Computed values

Q: What does r²SCAN give for Mg2CuAu4Sn (R-3m)?
A: The electrons per atom (filled shells, Cu 3d) is 9.8, the band centre from the Fermi level (filled shells, Cu 3d) is -2.55 eV, the electrons per atom (filled shells, Au 5d) is 9.8, the band centre from the Fermi level (filled shells, Au 5d) is -5.08 eV, the electrons per atom (filled shells, Sn 5s) is 1.7 and the band centre from the Fermi level (filled shells, Sn 5s) is -7.58 eV.

Q: What does r²SCAN+rVV10 give for Cs2Rb3TlCl6 (C2/m, #12)?
A: The electrons per atom (filled shells, Cs 5p) is 6.0, the band centre from the valence band top (filled shells, Cs 5p) is -6.39 eV, the electrons per atom (filled shells, Rb 4p) is 6.0, the band centre from the valence band top (filled shells, Rb 4p) is -8.83 eV, the electrons per atom (filled shells, Tl 6s) is 1.9 and the band centre from the valence band top (filled shells, Tl 6s) is -2.91 eV.

Task: estimate the r²SCAN result for Na5Cu3(PO4)4 (P-1, #2).
Answer: electrons per atom (filled shells, Cu 3d) 9.1, band centre from the Fermi level (filled shells, Cu 3d) -2.65 eV, electrons per atom (filled shells, P 3p) 1.1, band centre from the Fermi level (filled shells, P 3p) -5.53 eV, electrons per atom (filled shells, O 2p) 5.1 and band centre from the Fermi level (filled shells, O 2p) -3.41 eV

Q: What does r²SCAN+rVV10 give for C32H28CuN4O8 (P-1, #2)?
A: The electrons per atom (filled shells, C 2p) is 2.6, the band centre from the valence band top (filled shells, C 2p) is -5.43 eV, the electrons per atom (filled shells, O 2p) is 4.4 and the band centre from the valence band top (filled shells, O 2p) is -4.66 eV.

Q: What does r²SCAN give for Hf3Fe4Ge4 (Immm, #71)?
A: The electrons per atom (filled shells, Ge 4p) is 3.2 and the band centre from the Fermi level (filled shells, Ge 4p) is -3.75 eV.

Q: What does r²SCAN give for Mg5Ag2In2 (Cmce)?
A: The electrons per atom (filled shells, Ag 4d) is 9.9, the band centre from the Fermi level (filled shells, Ag 4d) is -5.51 eV, the electrons per atom (filled shells, In 5s) is 1.7, the band centre from the Fermi level (filled shells, In 5s) is -5.29 eV, the electrons per atom (filled shells, In 5p) is 3.0 and the band centre from the Fermi level (filled shells, In 5p) is -2.24 eV.

Task: estimate the r²SCAN result for NiPt2 (Immm, #71).
Answer: electrons per atom (filled shells, Ni 3d) 8.7, band centre from the Fermi level (filled shells, Ni 3d) -2.11 eV, electrons per atom (filled shells, Pt 5d) 9.0 and band centre from the Fermi level (filled shells, Pt 5d) -3.60 eV

Q: What does r²SCAN give for V3SnN (Cmcm, #63)?
A: The electrons per atom (filled shells, N 2p) is 4.1 and the band centre from the Fermi level (filled shells, N 2p) is -6.27 eV.

Q: What does r²SCAN give for VPd4Al (P4/mmm, #123)?
A: The electrons per atom (filled shells, V 3d) is 3.7, the band centre from the Fermi level (filled shells, V 3d) is -1.73 eV, the electrons per atom (filled shells, Pd 4d) is 9.3, the band centre from the Fermi level (filled shells, Pd 4d) is -3.27 eV, the electrons per atom (filled shells, Al 3p) is 2.1 and the band centre from the Fermi level (filled shells, Al 3p) is -4.46 eV.

Task: estimate the r²SCAN+U result for alluaudite-type AgMn3(H2AsO4)(AsO4)2.
Answer: electrons per atom (filled shells, Ag 4d) 9.9, band centre from the valence band top (filled shells, Ag 4d) -1.91 eV, electrons per atom (filled shells, Mn 3d) 5.2, band centre from the valence band top (filled shells, Mn 3d) -2.29 eV, electrons per atom (filled shells, H 1s) 0.4 and band centre from the valence band top (filled shells, H 1s) -8.77 eV

Q: What does r²SCAN+rVV10 give for Fr2LiTaSe4 (Fddd)?
A: The electrons per atom (filled shells, Ta 5d) is 3.7, the electrons per atom (filled shells, Se 4p) is 4.8 and the band centre from the valence band top (filled shells, Se 4p) is -1.51 eV.

Task: estimate the r²SCAN+U result for Ba4CoTa10O30 (Imm2, #44).
Answer: electrons per atom (filled shells, O 2p) 5.0 and band centre from the valence band top (filled shells, O 2p) -2.54 eV

Q: What does r²SCAN give for V3AlH3 (Pm-3n, #223)?
A: The electrons per atom (filled shells, V 3d) is 4.1, the band centre from the Fermi level (filled shells, V 3d) is -2.22 eV, the electrons per atom (filled shells, Al 3p) is 2.4, the band centre from the Fermi level (filled shells, Al 3p) is -3.01 eV, the electrons per atom (filled shells, H 1s) is 1.1 and the band centre from the Fermi level (filled shells, H 1s) is -7.49 eV.

Q: What does r²SCAN give for Y2B5 (C2/c, #15)?
A: The electrons per atom (filled shells, Y 4d) is 1.9, the band centre from the Fermi level (filled shells, Y 4d) is -2.99 eV, the electrons per atom (filled shells, B 2p) is 2.5 and the band centre from the Fermi level (filled shells, B 2p) is -4.77 eV.

Q: What does r²SCAN+U give for Cs2U3(HPO3)4(PO4)2 (C2/m, #12)?
A: The electrons per atom (filled shells, Cs 5p) is 6.0, the band centre from the valence band top (filled shells, Cs 5p) is -7.15 eV, the electrons per atom (filled shells, U 6d) is 1.4, the band centre from the valence band top (filled shells, U 6d) is -5.37 eV, the electrons per atom (filled shells, U 5f) is 2.6 and the band centre from the valence band top (filled shells, U 5f) is -0.92 eV.

Q: What does r²SCAN give for Ta3GaC (Cmcm, #63)?
A: The electrons per atom (filled shells, Ta 5d) is 3.9, the band centre from the Fermi level (filled shells, Ta 5d) is -2.99 eV, the electrons per atom (filled shells, Ga 4s) is 1.1, the band centre from the Fermi level (filled shells, Ga 4s) is -7.64 eV, the electrons per atom (filled shells, Ga 4p) is 2.5 and the band centre from the Fermi level (filled shells, Ga 4p) is -3.35 eV.